Computed values

GGA-PBEsol run on In₃Ru, thin (100)-oriented layer, thickness of about 10 Å, with substitution of the outermost In by Tl finished: average nearest-neighbor distance = 2.657 Å, thickness d from the bottommost to the topmost atom = 9.572 Å, minimum distance d_min from a substitution site to any atom in the rest of the slab = 2.782 Å
r²SCAN run on (100) tetragonal PdBaSiGe₂ surface (space group No. 107), slab thickness = 4.5 Å finished: average nearest-neighbor distance = 2.654 Å, film thickness measured between the outermost atomic centers = 2.986 Å, minimum interatomic distance = 2.439 Å
r²SCAN run on (101̄0) hexagonal In₆Ag₃Ba₂ surface (space group No. 189), slab thickness = 22.3 Å finished: average nearest-neighbor distance = 2.932 Å, film thickness measured between the outermost atomic centers = 19.84 Å, minimum interatomic distance = 2.663 Å
GGA-PBEsol run on BaSr3Pd (space group Cmc21), (110) surface, 14.8 Å film finished: average nearest-neighbor distance = 2.976 Å, minimum interatomic distance = 2.923 Å
GGA-PBEsol run on Ga4P3Sb (space group I-42m), (100) surface, 5.6 Å film finished: average nearest-neighbor distance = 2.486 Å, film thickness measured between the outermost atomic centers = 3.920 Å, minimum interatomic distance = 2.399 Å
HSE run on (112̄0) rhombohedral magnesium cyanamide surface (space group No. 166), slab thickness = 6.5 Å finished: average nearest-neighbor distance = 1.435 Å, film thickness measured between the outermost atomic centers = 5.033 Å, minimum interatomic distance = 1.216 Å
r²SCAN run on (010) orthorhombic Ga₅Ru₆Ta surface (space group No. 65), slab thickness = 19.2 Å finished: average nearest-neighbor distance = 2.589 Å, film thickness measured between the outermost atomic centers = 17.14 Å, minimum interatomic distance = 2.559 Å
GGA-PBEsol run on (010) monoclinic SnPb₄STe₄ surface (space group No. 8), slab thickness = 9.1 Å finished: average nearest-neighbor distance = 2.921 Å, film thickness measured between the outermost atomic centers = 7.190 Å, minimum interatomic distance = 2.589 Å
r²SCAN run on (100) orthorhombic PtKRbTe₂ surface (space group No. 44), slab thickness = 8.0 Å finished: average nearest-neighbor distance = 2.947 Å, film thickness measured between the outermost atomic centers = 6.706 Å, minimum interatomic distance = 2.541 Å
r²SCAN run on (100) tetragonal GaAg₂SrS₄ surface (space group No. 121), slab thickness = 6.7 Å finished: average nearest-neighbor distance = 2.403 Å, film thickness measured between the outermost atomic centers = 6.106 Å, minimum interatomic distance = 2.254 Å
GGA-PBEsol run on Sc₂SiS, thin (112̄0)-oriented layer, ~7 Å slab cut parallel to {110} of the cubic parent structure, with Ga occupying the outermost Sc sites finished: average nearest-neighbor distance = 2.511 Å, thickness d from the bottommost to the topmost atom = 5.903 Å, minimum distance d_min from a substitution site to any atom in the rest of the slab = 2.637 Å
r²SCAN run on Y2ZrAs3 (space group I4/mmm), (001) surface, 16.8 Å film finished: average nearest-neighbor distance = 2.782 Å, film thickness measured between the outermost atomic centers = 14.23 Å, minimum interatomic distance = 2.746 Å